We ran r2SCAN+U on tetragonal Ba2LaFe3O8 in P4/mmm and found that its elastic tensor component C11 is 231 GPa, its elastic tensor component C12 is 144 GPa, its elastic tensor component C13 is 84.6 GPa, its elastic tensor component C33 is 190 GPa, its elastic tensor component C44 is 72.4 GPa and its elastic tensor component C66 is 120 GPa. When Sc3ON2 in Immm is calculated with r2SCAN, the elastic tensor component C11 is 418 GPa, the elastic tensor component C12 is 99.4 GPa, the elastic tensor component C13 is 103 GPa, the elastic tensor component C22 is 428 GPa, the elastic tensor component C23 is 98.2 GPa and the elastic tensor component C33 is 409 GPa. When rhombohedral PtAu3 in R-3m is calculated with r2SCAN, the elastic tensor component C11 is 249 GPa, the elastic tensor component C12 is 156 GPa, the elastic tensor component C13 is 148 GPa, the elastic tensor component C33 is 225 GPa, the elastic tensor component C44 is 19.7 GPa and the elastic tensor component C14 is 7.9 GPa. When Ba2Au4AlGe3 in P-4m2 is calculated with r2SCAN, the elastic tensor component C11 is 124 GPa, the elastic tensor component C12 is 36.3 GPa, the elastic tensor component C13 is 58.5 GPa, the elastic tensor component C33 is 103 GPa, the elastic tensor component C44 is 43.0 GPa and the elastic tensor component C66 is 23.7 GPa. When PrMn4Al8 in I4/mmm is calculated with r2SCAN, the elastic tensor component C11 is 227 GPa, the elastic tensor component C12 is 26.6 GPa, the elastic tensor component C13 is 33.2 GPa, the elastic tensor component C33 is 186 GPa, the elastic tensor component C44 is 71.2 GPa and the elastic tensor component C66 is 61.2 GPa. When tetragonal ordered SrIn0.8Al0.2 in P4/mmm is calculated with r2SCAN, the elastic tensor component C11 is 43.3 GPa, the elastic tensor component C12 is 24.8 GPa, the elastic tensor component C13 is 25.4 GPa, the elastic tensor component C33 is 42.7 GPa, the elastic tensor component C44 is 33.0 GPa and the elastic tensor component C66 is 32.9 GPa. When monoclinic CaYCuSe3 in P21/m is calculated with r2SCAN, the elastic tensor component C46 is 2.2 GPa. We ran r2SCAN on tetragonal Sc2SbO2 in I4/mmm and found that its elastic tensor component C11 is 169 GPa, its elastic tensor component C12 is 103 GPa, its elastic tensor component C13 is 37.0 GPa, its elastic tensor component C33 is 151 GPa, its elastic tensor component C44 is 16.6 GPa and its elastic tensor component C66 is 77.4 GPa. We ran r2SCAN on mullite-type Bi2Ga4O9 and found that its elastic tensor component C11 is 144 GPa, its elastic tensor component C12 is 77.5 GPa, its elastic tensor component C13 is 60.4 GPa, its elastic tensor component C22 is 164 GPa, its elastic tensor component C23 is 70.2 GPa and its elastic tensor component C33 is 221 GPa. We ran r2SCAN on Ba2Re6S11 in R-3c and found that its elastic tensor component C11 is 88.4 GPa, its elastic tensor component C12 is 33.9 GPa, its elastic tensor component C13 is 46.5 GPa, its elastic tensor component C33 is 157 GPa, its elastic tensor component C44 is 38.5 GPa and its elastic tensor component C14 is -4.3 GPa. We ran r2SCAN on monoclinic Ca2GaSbO6 in P21/c and found that its elastic tensor component C11 is 285 GPa, its elastic tensor component C12 is 114 GPa, its elastic tensor component C13 is 121 GPa, its elastic tensor component C22 is 293 GPa, its elastic tensor component C23 is 120 GPa and its elastic tensor component C33 is 282 GPa. When β-zinc pyrovanadate is calculated with r2SCAN (remark: elastically unstable), the elastic tensor component C44 is 9.2 GPa, the elastic tensor component C55 is 39.3 GPa, the elastic tensor component C66 is 0.3 GPa, the elastic tensor component C15 is 36.7 GPa, the elastic tensor component C25 is 14.4 GPa and the elastic tensor component C35 is 11.6 GPa.